[r²SCAN] MnCuAu4 in P4/mmm: magnitude of m_s(Mn) with SOC = 4.16 μ_B
[r²SCAN] Sr2PdAl3 in R-3m: plasma energy ħω_p = 4.75 eV, root-mean-square Fermi velocity = 6.16 ×10⁵ m/s, ρλ = 14.4 ×10⁻¹⁶ Ω m², lowest plasma frequency ω_p = 4.43 eV, Drude plasma energy (maximum over directions) = 4.90 eV, product of bulk resistivity and mean free path (ρ_0λ) along the optimal axis = 13.7 ×10⁻¹⁶ Ω m²
[r²SCAN+rVV10] Cs2NaAlAs2 in Ibam: minimum Al–As interatomic distance = 2.54 angstrom, minimum Na–As interatomic distance = 2.96 angstrom, minimum Cs–As interatomic distance = 3.58 angstrom
[r²SCAN] YbZn2(PO4)2 in P-1: atomic volume = 12.8 Å³ per atom